{"compound": "aluminum monoselenide", "system": "ultrathin sheet", "method": "DFT-PBE", "electron affinity [eV]": 3.83}
{"compound": "2H-MoS2", "space_group": "P63/mmc", "method": "HSE06@PBE", "calculated width of the largest electronic gap close to EF [eV]": 1.412, "calculated highest occupied to lowest unoccupied eigenvalue gap [eV]": 1.412}
{"compound": "MoNi", "space_group": "P4/mmm", "method": "DFT-PBEsol", "remark": "without LO-TO splitting", "ω_max(Γ) [cm⁻¹]": 247}
{"compound": "corundum-type indium oxide (0001)", "space_group": "R-3c", "system": "slab thickness = 7.3 Å", "method": "HSE06@PBE", "calculated band gap [eV]": 3.05, "experimental value": "bulk In2O3 (corundum (α), R-3c): optical gap = 3.7 eV"}
{"compound": "diplatinum silicide (101)", "space_group": "I4/mmm", "system": "slab thickness = 9.9 Å", "method": "PET-OMAD-S (machine-learned potential)", "remark": "doubtful", "surface energy σ [J/m2]": 1.53}
{"compound": "Bi2Sb2Se3S3", "space_group": "Cm", "system": "ultrathin sheet, thickness 1 layer", "method": "PBE+D3(BJ)", "cleavage energy [J/m2]": 0.39}
{"compound": "ordered Hf0.5Zr0.5O2 (010)", "space_group": "P21/m", "system": "slab thickness = 7.1 Å", "method": "HSE06@PBE", "ionization potential (IP) [eV]": 7.01}
{"compound": "ordered Sn0.2Si0.1Ge0.7", "space_group": "Cm", "method": "DFT (r2SCAN)", "energy relative to the composition-weighted average of SnGe4 and SnSi4 in their C2/m forms [meV per atom]": 5.269}